HSE06 hybrid DFT gives a complex of substitutional As and substitutional C in alpha-germanium (spin magnetic moments of 0 and 1 μB in charge states +1 and 0, respectively) (remark: a lower electronic state was found; the pair isn't bound at some charges; such values missed their lab check) a relaxation energy (charge +1, from the geometry of charge 0) of 0.71 eV, a Huang Rhys factor (charge +1, from the geometry of charge 0) of 27, an effective phonon energy (charge +1, along the +1/0 configuration coordinate) of 27 meV and an effective phonon energy (charge 0, along the +1/0 configuration coordinate) of 13 meV.
HSE06 hybrid DFT gives a complex of substitutional C and substitutional C in diamond cubic elemental silicon (spin magnetic moments of 1 and 0 μB in charge states -1 and -2, respectively) (remark: the pair isn't bound at some charges; such values missed their lab check) a relaxation energy (charge -1, from the geometry of charge -2) of 0.12 eV, a Huang Rhys factor (charge -1, from the geometry of charge -2) of 3.4, an effective phonon energy (charge -1, along the -1/-2 configuration coordinate) of 34 meV, a relaxation energy (charge -2, from the geometry of charge -1) of 0.13 eV, a Huang Rhys factor (charge -2, from the geometry of charge -1) of 3.5 and an effective phonon energy (charge -2, along the -1/-2 configuration coordinate) of 36 meV.